Task: estimate the transition-state theory on r²SCAN+rVV10 (no better than guessing on published processes) result for the initial uptake of tetrakis(dimethylamido)molybdenum with no inhibitor on clean Cu(111) surface versus an a-SiO2 surface with 4.1 OH groups per nm² (10 Pa precursor partial pressure) (remark: this method missed its lab check on sticking probabilities; first steps on ideal surfaces, not a film's selectivity; one patch of a glass that a learned potential made; the slab has a lower form; this approach missed its lab check on selectivity; uptake on Cu(111) may be too high; uptake on SiO2 may be too high).
Answer: log10(R_Cu(111)/R_SiO2) for uptake at 150 °C 0.0, log10(R_Cu(111)/R_SiO2) for uptake at 250 °C 0.0 and log10(R_Cu(111)/R_SiO2) for uptake at 350 °C 0.0